DFT results

orthorhombic Sc₂GaSb (space group Cmcm, No. 63), -3.6% uniaxial strain along [001], other dimensions held by HSE06 -> calculated band gap E_g 0.00 eV
monoclinic C₁₆H₂₈CuN₂O₂ (space group C2/c, No. 15), -2.25% biaxial strain in the (100) plane by rVV10 -> net magnetization 0.02 μB/atom
tetragonal Ca₅Cd₄Sn (space group P4/mmm, No. 123) by HSE06 -> electronic density of states near the Fermi level (within about 0.2 eV) 0.511 states/eV per atom
hexagonal URu₄B (space group P6/mmm, No. 191) by LDA (remark: doubtful: it includes the strain energy of another functional's geometry) -> heat of formation -0.01 eV/atom